When an In atom (bonded to 5 O; 2.78 Å from the defect) at interstitial H (charge +1; as a hydroxyl; nearest metals In at 2.7 Å, In at 2.7 Å, Ga at 2.8 Å, In at 2.8 Å and In at 2.9 Å) in amorphous In-Ga oxide (In:Ga = 1:1) is calculated with LAK on r2SCAN geometries (remark: such values missed their lab check, which had only other elements; a learned potential made the glass; includes a lasting rearrangement of the glass), the ¹¹⁵In quadrupole coupling C_Q (eQV_zz/h) is 197 MHz.
We ran DFT (r2SCAN) on an In atom (bonded to 4 O; to 5 O without the defect; 2.52 Å from the defect) at an O vacancy (charge +2; the missing O was bonded to 3 In and 1 Ga; nearest metals Ga at 2.1 Å, In at 2.3 Å, In at 2.4 Å, In at 2.5 Å and Zn at 3.1 Å) in amorphous InGaZnO4 (remark: such values missed their lab check, which had only other elements; a learned potential made the glass; includes a lasting rearrangement of the glass) and found that its ¹¹⁵In quadrupole coupling C_Q (eQV_zz/h) is 305 MHz and its asymmetry parameter η of the electric field gradient tensor is 0.43.
We ran LAK on r2SCAN geometries on an In atom (bonded to 6 O at 2.09 to 2.38 Å) in amorphous multicomponent oxide with In, Ga and Zn cations in a mole ratio of 2:2:1 (non-defective cell, melt-quench realization 4) (remark: such values missed their lab check, which had only other elements; a learned potential made the glass) and found that its ¹¹⁵In quadrupole coupling C_Q (eQV_zz/h) is -190 MHz.
We ran LAK on r2SCAN geometries on an In atom (with a share of the trapped electrons; neighbours O at 2.10, 2.15 and 2.15 Å; nearest metal In at 2.74 Å; 2.76 Å from the defect) at interstitial H (charge -1; as a hydroxyl; nearest metals In at 2.6 Å, Zn at 2.6 Å, In at 2.7 Å, In at 2.8 Å and Zn at 2.9 Å) in amorphous multicomponent oxide with In, Ga and Zn cations in a mole ratio of 10:1:1 (remark: such values missed their lab check, which had only other elements; a learned potential made the glass; it may ionize in a larger cell; metals trap two of the electrons, and in HSE06 such forms are almost never as stable as charge +1) and found that its ¹¹⁵In quadrupole coupling C_Q (eQV_zz/h) is 277 MHz and its asymmetry parameter η of the electric field gradient tensor is 0.71.
We ran DFT (r2SCAN) on an In atom (bonded to 5 O; 3.60 Å from the defect) at interstitial H (charge +1; as a hydroxyl; nearest metals In at 2.6 Å, In at 2.8 Å, In at 2.9 Å, In at 3.2 Å and In at 3.3 Å) in a-In2O3 (remark: such values missed their lab check, which had only other elements; a learned potential made the glass) and found that its ¹¹⁵In quadrupole coupling C_Q (eQV_zz/h) is 277 MHz and its asymmetry parameter η of the electric field gradient tensor is 0.59.
When an In atom (with a share of the trapped electrons; neighbours O at 2.15, 2.15, 2.28 and 2.35 Å; nearest metal In at 2.94 Å; 2.03 Å from the defect) at an O vacancy (charge 0; the missing O was bonded to 2 In and 2 Ga; nearest metals In at 2.0 Å, In at 2.0 Å, Ga at 2.1 Å, Ga at 2.5 Å and Ga at 3.1 Å) in amorphous ternary oxide containing indium and gallium in a mole ratio of 1 to 5 is calculated with HSE06 on r2SCAN geometries (remark: such values missed their lab check, which had only other elements; a learned potential made the glass), the ¹¹⁵In quadrupole coupling C_Q (eQV_zz/h) is 275 MHz and the asymmetry parameter η of the electric field gradient tensor is 0.72.
We ran DFT (r2SCAN) on an In atom (bonded to 6 O; 3.52 Å from the defect) at an O vacancy holding one H (charge -1; as H on metal; the missing O was bonded to 1 In, 1 Ga and 1 Zn; nearest metals In at 2.0 Å, Zn at 2.1 Å, Ga at 2.6 Å, Ga at 3.2 Å and Zn at 3.5 Å) in amorphous multicomponent oxide with In, Ga and Zn cations in a mole ratio of 1:2:1 (remark: such values missed their lab check, which had only other elements; a learned potential made the glass; metals trap two of the electrons, and in HSE06 such forms are almost never as stable as charge +1; includes a lasting rearrangement of the glass; the sign means little, as η is near 1) and found that its ¹¹⁵In quadrupole coupling C_Q (eQV_zz/h) is -141 MHz and its asymmetry parameter η of the electric field gradient tensor is 0.95.
We ran LAK on r2SCAN geometries on an In atom (neighbours O at 2.08, 2.08, 2.12 and 2.14 Å; H at 1.82 Å; nearest metal Zn at 3.28 Å; 1.82 Å from the defect) at an O vacancy holding one H (charge +1; as H on metal; the missing O was bonded to 3 In; nearest metals In at 2.1 Å, In at 2.1 Å, In at 2.1 Å, Ga at 3.5 Å and In at 3.8 Å) in amorphous In-Ga-Zn oxide (In:Ga:Zn = 3:1:1) (remark: such values missed their lab check, which had only other elements; a learned potential made the glass) and found that its ¹¹⁵In quadrupole coupling C_Q (eQV_zz/h) is 328 MHz and its asymmetry parameter η of the electric field gradient tensor is 0.12.